First-principles data

We ran DFT-HSE06 on strontium at the rubidium position in RbBaBr3 (space group Pmmn, No. 59) (1 in 6) and found that its computed widest gap near the Fermi level is 4.275 eV, its computed gap between filled and empty levels is 0.639 eV, its net spin moment of the cell is 1 μB and its largest spin moment on one atom is 0.053 μB.